When ThHfO4 [I41/amd] is calculated with r²SCAN, the net spin moment is 0.00 Bohr magnetons per atom.
When rubidium fluosilicate [P-3m1] is calculated with HSE06, the net spin moment is 0.00 Bohr magnetons per atom.
When K3CoCl5 [P4/mmm] is calculated with r²SCAN+rVV10, the net spin moment is 0.00 Bohr magnetons per atom.
When ScRh2Al3 [P4/mmm] is calculated with r²SCAN (remark: the magnetic order is undecided), the net spin moment is 0.09 Bohr magnetons per atom.
We ran r²SCAN on Na3Co2FeO6 [C2/m] and found that its net spin moment is 0.00 Bohr magnetons per atom.
We ran r²SCAN on LuWO2 [Fm-3m] and found that its net spin moment is 0.19 Bohr magnetons per atom.
When CaCuBi [P63/mmc] is calculated with PBE, the net spin moment is 0.00 Bohr magnetons per atom.
When cubic cesium tin triiodide is calculated with r²SCAN, the net spin moment is 0.00 Bohr magnetons per atom.
When La2NiAu [P21/m] is calculated with r²SCAN, the net spin moment is 0.00 Bohr magnetons per atom.
We ran r²SCAN on PbCr2Se4 [P2/m] and found that its net spin moment is 0.86 Bohr magnetons per atom.
We ran r²SCAN on ZrRu2Si2 [I4/mmm] and found that its net spin moment is 0.00 Bohr magnetons per atom.
We ran r²SCAN on MnCr5O16 [P21/c] (remark: the magnetic order is undecided) and found that its net spin moment is 0.05 Bohr magnetons per atom.